DFT results

Q: What does r2SCAN+rVV10 and r2SCAN give for Ga$_{3}$AlSe$_{4}$ [P6$_{3}$mc, No. 186] (remark: signs depend on the cell's orientation)?
A: The piezoelectric coefficient d$_{15}$ is -0.1 pC/N, the piezoelectric coefficient d$_{31}$ is 0.4 pC/N and the piezoelectric coefficient d$_{33}$ is -2.2 pC/N.

Task: estimate the r2SCAN+rVV10 result for C8H24As6BiN2RbS12 [R-3].
Answer: vibrational contribution to the free energy at 50 K 177 meV atom⁻¹, vibrational contribution to the free energy at 100 K 175 meV atom⁻¹, vibrational contribution to the free energy at 200 K 164 meV atom⁻¹, vibrational contribution to the free energy at 298 K 148 meV atom⁻¹, vibrational contribution to the free energy at 600 K 74 meV atom⁻¹ and vibrational contribution to the free energy at 1000 K -66 meV atom⁻¹

Task: estimate the r2SCAN+rVV10 result for MgHg$_{4}$Te$_{5}$ [I-4m2, No. 119] (remark: without LO-TO splitting).
Answer: highest optical phonon frequency at Γ 265 1/cm

Task: estimate the r2SCAN+rVV10 result for Ba$_{2}$SrTe$_{3}$ [P-3m1, No. 164] (temp. 300 K).
Answer: upper cut-off frequency enclosing 50% of the integrated spectral thermal conductivity κ(ω) 52 1/cm and upper cut-off frequency enclosing 90% of the integrated spectral thermal conductivity κ(ω) 88 1/cm